| Crystal | Symmetry | System | Method | Remark | Result |
|---|---|---|---|---|---|
| hydroxylated m-ZrO2(-111) surface (4.5 bridging OH/nm²) | - | reaction O-H* + MoCl5 → O-MoCl4* + HCl at a full inhibitor layer of (dimethylamino)trimethylsilane (bound by SiMe3(NMe2) + H* → SiC3H9* + C2H7N; 3.0 per nm²), slab cell with a surface area of 1.33 nm² | rev-vdW-DF2//r²SCAN+rVV10 | not checked against measurements; from a constrained structure, not a true saddle | ΔE‡ relative to the separated reactants 2.19 eV; Ea from the adsorbed state 2.56 eV; ETS(inhibited) − ETS(uninhibited), each at its best site 3.89 eV |
| clean (0001) face of Al2O3 in the alpha phase | - | surface Al atom (bonded to 6 O; 1.3 Å below the surface's top heavy atom; one of 7 alike) | PBEsol ΔSCF on r²SCAN+rVV10 geometries | - | Al 2p3/2 core-level shift with respect to the substrate line -0.02 eV |
| diamond cubic Si | Fd-3m | W on Si's site, net spin 2 μB at charge 0 and 1 μB at charge -1 | HISS | such values missed their lab check | vertical photoionisation energy for electron release from charge state -1 0.06 eV; Eem for hole capture at q = -1 (vertical, if radiative) 1.36 eV |
| lanthanum- and silicon-doped Pca2_1 Hf0.5Zr0.5O2 with the two dopants on 6.25% and 3.12% of the cation sites respectively and 1.56% of the O sites vacant for charge compensation | - | 0 GPa, Zr15Hf14La2SiO63 quasirandom supercell, single configuration, single domain, 1-axis on the long axis, 3-axis on the polarization vector as defined from cubic fluorite | HSE06 | not checked against measurements | piezoelectric coefficient e33 -1.04 C/m2; piezoelectric coefficient e31 -1.42 C/m2; piezoelectric coefficient e32 -1.49 C/m2; piezoelectric coefficient e15 -0.01 C/m2; piezoelectric coefficient e24 0.69 C/m2 |
| unsupported (101) nanosheet comprising 8 cationic layers of orthorhombic Pca21-Hf0.5Zr0.5O2 | - | polar axis c, Hf and Zr in alternate planes, at -3% biaxial strain, with 1 × (OH⁻ added on the positive face and H⁺ added on the negative face) per 35 Å² cell | r²SCAN+rVV10 | not checked against measurements; sensitive to the arrangement of H; the k-mesh can miss a band edge | ionisation potential at the positive polar surface 6.17 eV; ionization energy (IE) at the face with negative polarization charge 6.17 eV; EA (positive polar face) 2.02 eV; electron affinity of the negative polar surface 2.02 eV; calculated bandgap (counting any surface states) 4.15 eV |
| low-density amorphous InGaZnO4 (5.24 g/cm³) | - | O atom (bonded to 1 In, 1 Ga and 2 Zn; to 1 In, 1 Ga and 1 Zn without the defect; 3.91 Å from the defect) at an O vacancy holding one H (charge +1; as H on metal; the missing O was bonded to 1 In and 2 Zn; nearest metals In at 1.9 Å, Zn at 2.2 Å, Zn at 2.3 Å, Zn at 3.3 Å and In at 4.1 Å) | r²SCAN | such values missed their lab check; a learned potential made the glass; includes a lasting rearrangement of the glass | C_Q (e²qQ/h) of ¹⁷O 3.29 MHz; ηQ 0.62 |
| loss of F⁻ from WF2 on gas-phase electron attachment to leave neutral WF | - | - | B2GP-PLYP-D3(BJ)//ωB97X-D3(BJ) | not checked against measurements; a ground state's spin is unsure | minimum energy thermochemically required for the reaction at 0 K 3.19 eV |
| the reaction Al(iPr-amd)Cl2* → Al(iPr-amd)Cl* + Cl* on Al-terminated θ-CuAl2(001) | - | iPr-amd: N,N'-diisopropylacetamidinate | harmonic transition-state theory on rev-vdW-DF2 | this method missed its lab check on barriers | log10 of the forward rate coefficient in s⁻¹ at 200 °C 10.0; log10 of the forward rate coefficient in s⁻¹ at 300 °C 10.6; log10 of the forward rate coefficient in s⁻¹ at 400 °C 11.0; lg(k_rev/s⁻¹) at 300 °C, site-normalised, unit coverages 7.5; log10 of the fraction of gas-phase collisions with the surface that lead to reaction at 300 °C -0.4 |